Compound  Symmetry  Method  Remark  Formation energy [eV per atom]
LaNiRuGe2  I-4m2  DFT-HSE06  -  -0.75
YZnNS  R-3m  PET-OMat-S+D3(BJ) (machine-learned potential)  -  -1.01
SrLaPSe  R3m  vdW-DF2  -  -1.97
ordered AlP0.8Sb0.2  Imm2  SG4  -  -0.38
Ca2Ti2SnO8  C2/m  DFT-r2SCAN  -  -3.05
Ge2C3  Imma  DFT-PBEsol  -  0.83
Mg2RuH6  Fm-3m  RPA@r²SCAN  -  -0.34
Mg2InSbN4  Pmn21  DFT-r2SCAN  doubtful: two programs disagree under PBEsol  -0.44
Au4SnSb  P4/mmm  PET-OMat-S (machine-learned potential)  -  -0.04
chalcopyrite BeSiAs2  -  MS-B86bl  -  -0.25
ErAlO3  R-3c  DFT-r2SCAN  -  -3.71
Hf3NbC2N2  P4mm  SCAN  -  -1.38
Sr3Se2Te  P-3m1  N12  -  -1.74
InGa5As6  P31m  MS2  doubtful: it includes the strain energy of another functional's geometry  -0.31
InSeS2  P1  optB86b-vdW  doubtful: it includes the strain energy of another functional's geometry  -0.33
ZnFe7N2  I4/mmm  MS0  doubtful: it includes the strain energy of another functional's geometry  0.05
MgNiCuZn  F-43m  SCAN  doubtful: it includes the strain energy of another functional's geometry  -0.14
K2CdSnS4  I-42m  PET-MAD-S 1.6 (machine-learned potential)  -  -1.07
Ta5Au  Cmmm  DFT-HSE06  -  -0.02
LaBiInS4Cl  Cm  r²SCAN+D3(BJ)-ATM  doubtful: it includes the strain energy of another functional's geometry  -1.43
InGa3AsSb3  R3m  DFT-HSE06  -  -0.24
YPd6Si  P4/mmm  optB88-vdW  doubtful: it includes the strain energy of another functional's geometry  -0.57
AgCr4NiTe8  F-43m  DFT-PBEsol  -  -0.13
Hf2NbGa  P4/mmm  DFT-r2SCAN  -  -0.27